DFT results

Li12Mg3Si4 (I-43d) / r2SCAN meta-GGA / modulus of elasticity in shear 37.5 GPa / tensile modulus 85 GPa
ordered Mg<sub>0.75</sub>Zn<sub>0.25</sub>O (Cm, No. 8) / r²SCAN+rVV10 / modulus of elasticity in shear 46 GPa / tensile modulus 124 GPa
CsK<sub>2</sub>Fe<sub>8</sub>Te<sub>8</sub> (Immm, No. 71) / r2SCAN meta-GGA / modulus of elasticity in shear 12 GPa / tensile modulus 31 GPa
NaAsTeO<sub>6</sub> (P321, No. 150) / r²SCAN+rVV10 / modulus of elasticity in shear 76 GPa / tensile modulus 193 GPa
PbAs<sub>2</sub>Te<sub>4</sub> (C2/m, No. 12) / r²SCAN+rVV10 / modulus of elasticity in shear 17 GPa / tensile modulus 41 GPa
YCuO3 (Pnma) / r²SCAN+U+rVV10 / modulus of elasticity in shear 69 GPa / tensile modulus 180 GPa
Ag<sub>2</sub>Cd<sub>2</sub>GaAsTe<sub>6</sub> (Cm, No. 8) / r2SCAN meta-GGA / modulus of elasticity in shear 12 GPa / tensile modulus 31 GPa
SrZn<sub>2</sub>Ga<sub>2</sub>N<sub>4</sub> (P4/m, No. 83) / r2SCAN meta-GGA / modulus of elasticity in shear 69 GPa / tensile modulus 177 GPa
TiWAs2 (P-6m2) / DFT (PBEsol) / modulus of elasticity in shear 105 GPa / tensile modulus 262 GPa
NaMg<sub>4</sub>Ag<sub>3</sub>Sb<sub>4</sub> (P-43m, No. 215) / r²SCAN+rVV10 / modulus of elasticity in shear 19 GPa / tensile modulus 52 GPa
ZrIr<sub>2</sub>CdBi<sub>2</sub> (I-42d, No. 122) / r²SCAN+rVV10 / modulus of elasticity in shear 39 GPa / tensile modulus 106 GPa
CaGa<sub>2</sub>Ge<sub>2</sub>As<sub>2</sub> (R-3m, No. 166) / r²SCAN+rVV10 / modulus of elasticity in shear 48 GPa / tensile modulus 117 GPa
SrNiAl<sub>4</sub>Si<sub>2</sub> (R-3m, No. 166) / r2SCAN meta-GGA / modulus of elasticity in shear 41 GPa / tensile modulus 105 GPa
Ca2MgMoH6 (Fm-3m) / r2SCAN meta-GGA / modulus of elasticity in shear 55 GPa / tensile modulus 133 GPa
cobalt monogermanide (P6/mmm, No. 191) / DFT (PBEsol) / modulus of elasticity in shear 105 GPa / tensile modulus 264 GPa
Zr<sub>4</sub>B<sub>2</sub>C<sub>2</sub>O (P-3m1, No. 164) / DFT (PBEsol) / modulus of elasticity in shear 166 GPa / tensile modulus 401 GPa
Na<sub>4</sub>CrSbO<sub>6</sub> (C2, No. 5) / r²SCAN+U / modulus of elasticity in shear 69 GPa / tensile modulus 170 GPa
Cu3In2CrO6 (P63/mcm) / r²SCAN+U / modulus of elasticity in shear 44 GPa / tensile modulus 121 GPa
CdMnAlF<sub>7</sub> (P2<sub>1</sub>/m, No. 11) / r²SCAN+U / modulus of elasticity in shear 31 GPa / tensile modulus 78 GPa
MgRuSe<sub>4</sub> (P2<sub>1</sub>/c, No. 14) / r2SCAN meta-GGA / modulus of elasticity in shear 57 GPa / tensile modulus 142 GPa
NiRuAl<sub>2</sub> (P4/mmm, No. 123) / r2SCAN meta-GGA / modulus of elasticity in shear 128 GPa / tensile modulus 317 GPa
NbPtGa (F-43m, No. 216) / r2SCAN meta-GGA / modulus of elasticity in shear 74 GPa / tensile modulus 196 GPa
ThSn<sub>2</sub>N (P4/nmm, No. 129) / r²SCAN+rVV10 / modulus of elasticity in shear 27 GPa / tensile modulus 72 GPa
Y3Al3Cr2O12 (Ia-3d) / r2SCAN meta-GGA / modulus of elasticity in shear 99 GPa / tensile modulus 253 GPa
rubidium lead fluoride (R3c, No. 161) / r²SCAN+rVV10 / modulus of elasticity in shear 5 GPa / tensile modulus 15 GPa
Ti<sub>3</sub>Ge (Pm-3m, No. 221) / r²SCAN+rVV10 / modulus of elasticity in shear 59 GPa / tensile modulus 155 GPa
Sr<sub>3</sub>Cu<sub>26</sub>O<sub>16</sub> (R32, No. 155) / r²SCAN+U / modulus of elasticity in shear 8 GPa / tensile modulus 22 GPa
Ta<sub>3</sub>WNi<sub>4</sub>B<sub>4</sub> (Pmm2, No. 25) / r2SCAN meta-GGA / modulus of elasticity in shear 166 GPa / tensile modulus 416 GPa
V8O (P42/mnm) / r2SCAN meta-GGA / modulus of elasticity in shear 72 GPa / tensile modulus 193 GPa
MoRe<sub>3</sub>B<sub>4</sub> (P3m1, No. 156) / r2SCAN meta-GGA / modulus of elasticity in shear 209 GPa / tensile modulus 521 GPa
IrBe<sub>2</sub> (Cmcm, No. 63) / r²SCAN+rVV10 / modulus of elasticity in shear 129 GPa / tensile modulus 324 GPa
Li<sub>2</sub>ZnSnS<sub>4</sub> (I-4, No. 82) / r²SCAN+rVV10 / modulus of elasticity in shear 20 GPa / tensile modulus 52 GPa